Simulation summary

hybrid DFT (HSE06) gives Fe replacing Ga complexed with O replacing N (Fe(Ga)–O(N)) in wurtzite gallium(III) nitride (remark: shallow levels aren't counted) a highest stable charge of 1 e and a lowest stable charge of 0 e.
hybrid DFT (HSE06) predicts that N replacing O complexed with Si replacing La (N(O)–Si(La)) in hexagonal lanthanum(III) oxide [P-3m1] (remark: N_O–Si_La(+6) may not be converged; shallow levels aren't counted) has a highest stable charge of 6 e.
hybrid DFT (HSE06) gives a substitutional Bi dopant complexed with a substitutional Te dopant (Bi(Si)–Te(Si)) in diamond cubic elemental silicon (remark: shallow levels aren't counted) a highest stable charge of 3 e and a lowest stable charge of 0 e.
hybrid DFT (HSE06) gives Sc replacing Al complexed with Sc replacing Al (Sc(Al)–Sc(Al)) in wurtzite aluminium nitride [P63mc] (remark: shallow levels aren't counted) a highest stable charge of 0 e and a lowest stable charge of -1 e.